Simulation summary

- the intermediate in the aqueous cleavage of the Ti-O bond of Ti(OH)3-OSi(OH)3 (a cluster model of a silicate of Ti) by H2O2 (keeping its O-O bond), 3 further explicit waters, etchant at 1 mol/L, a path on which the metal first binds the new group; at this point: with the bond whole and a new group other than water on the metal: B3LYP-D4/C-PCM Ti-O distance (bond to the leaving group) 2.496 Å
- gaseous Ti(O)H⁺, singlet, cation of: hydridooxotitanium: ωB97X-D3(BJ) Ti-O distance 1.540 Å, Ti-H distance 1.649 Å, H-Ti-O angle 100 degrees
- the fourth intermediate in the aqueous cleavage of the Ti-O bond of Ti(OH)3-OTi(OH)3 (a cluster model of TiO2) by H2O2 (keeping its O-O bond), 3 further explicit waters, etchant at 1 mol/L, a path on which the metal first binds the new group; at this point: with the bond whole and a new group other than water on the metal: B3LYP-D4/C-PCM Ti-O distance (bond to the leaving group) 2.106 Å
- gaseous Ti(OH)3⁺, singlet, cation of: trihydroxotitanium: ωB97X-D3(BJ) Ti-O distance (center to ligand) 1.730 Å, O-Ti-O angle 117 degrees
- gaseous Ti(OEt)2⁻, doublet, anion of: diethoxotitanium: ωB97X-D3(BJ) Ti-O distance (center to ligand) 1.849 Å, O-Ti-O angle 178 degrees
- gaseous Ti(OMe), name: methoxotitanium: ωB97X-D3(BJ) (remark: a ground state's spin is unsure) Ti-O distance 1.819 Å